DFT results

## hydroxylated bixbyite In2O3(111), with 3.4 bridging OH per nm², N atom (in H3N2; bonded to H and N, and to 2 In of the surface) of the adsorbed product of the step OH* + N2H4 → NHNH2* + H2O, coverage 0.56 per nm²
r2SCAN+rVV10 results
remark: the product may have lower forms
N-H bond distance: 1.02 Å
interatomic distance between bonded N atoms: 1.46 Å
minimum N–In bond distance to the substrate: 2.35 Å
length of the longest bond from nitrogen to surface indium: 2.41 Å
vertical distance above the highest heavy atom of the adsorbate-free surface: 0.1 Å